DFT-PBE gives a slab model of the (001) surface of hafnium(IV) oxide (around 8 angstroms thick, outermost hafnium swapped out for vanadium) a theoretical energy band gap of 0.8 eV.
HSEsol predicts that CuMgO2 [Amm2] has a theoretical energy band gap of 0.0 eV.